La2GaSn2Ge (No. 187) by GGA-PBEsol -> resistivity–mean free path product in the basal plane 16.87 10⁻¹⁶ Ω m², ρ0λ along c 22.64 10⁻¹⁶ Ω m², VRH Poisson's ratio 0.373
MoPt3Cu2 (No. 123) by GGA-PBEsol -> resistivity–mean free path product in the basal plane 7.381 10⁻¹⁶ Ω m², ρ0λ along c 15.46 10⁻¹⁶ Ω m², VRH Poisson's ratio 0.312, longitudinal wave velocity of the polycrystalline aggregate 4.862 km/s, transverse elastic wave velocity in the polycrystal 2.539 km/s, Debye temperature derived from elastic moduli 352.6 K
MgVN2 (No. 166) by r²SCAN -> resistivity–mean free path product in the basal plane 6.244 10⁻¹⁶ Ω m², ρ0λ along c 35.54 10⁻¹⁶ Ω m²
Ta2GaC (No. 166) by GGA-PBEsol -> resistivity–mean free path product in the basal plane 10.79 10⁻¹⁶ Ω m², ρ0λ along c 12.67 10⁻¹⁶ Ω m²
YPtAs (No. 187) by r²SCAN -> resistivity–mean free path product in the basal plane 24.06 10⁻¹⁶ Ω m², ρ0λ along c 14.80 10⁻¹⁶ Ω m²
Y2HfP3 (No. 139) by GGA-PBEsol -> resistivity–mean free path product in the basal plane 19.62 10⁻¹⁶ Ω m², ρ0λ along c 19.49 10⁻¹⁶ Ω m², VRH Poisson's ratio 0.226, longitudinal wave velocity of the polycrystalline aggregate 5.824 km/s, transverse elastic wave velocity in the polycrystal 3.466 km/s, Debye temperature derived from elastic moduli 419.4 K
TaW2Ga (No. 123) by r²SCAN -> resistivity–mean free path product in the basal plane 14.96 10⁻¹⁶ Ω m², ρ0λ along c 7.607 10⁻¹⁶ Ω m²
NbPdS2 (No. 166) by GGA-PBEsol -> resistivity–mean free path product in the basal plane 17.72 10⁻¹⁶ Ω m², VRH Poisson's ratio 0.318, longitudinal wave velocity of the polycrystalline aggregate 5.490 km/s, transverse elastic wave velocity in the polycrystal 2.836 km/s, Debye temperature derived from elastic moduli 366.7 K
TaNiSi (No. 216), -2% (001) biaxial strain by GGA-PBEsol -> resistivity–mean free path product in the basal plane 8.851 10⁻¹⁶ Ω m², ρ0λ along c 9.974 10⁻¹⁶ Ω m², strain energy per atom 11.48 meV per atom, ⟨σ∥⟩ (tension positive) -6.401 GPa
hcp cadmium by GGA-PBEsol -> resistivity–mean free path product in the basal plane 12.27 10⁻¹⁶ Ω m², ρ0λ along c 11.40 10⁻¹⁶ Ω m²
Sc2Ru3Ni (R-3m) by GGA-PBEsol -> resistivity–mean free path product in the basal plane 12.02 10⁻¹⁶ Ω m², ρ0λ along c 53.67 10⁻¹⁶ Ω m², VRH Poisson's ratio 0.341, longitudinal wave velocity of the polycrystalline aggregate 5.937 km/s, transverse elastic wave velocity in the polycrystal 2.916 km/s, Debye temperature derived from elastic moduli 393.7 K
PtPd (P63/mmc) by GGA-PBEsol -> resistivity–mean free path product in the basal plane 4.236 10⁻¹⁶ Ω m², ρ0λ along c 6.524 10⁻¹⁶ Ω m²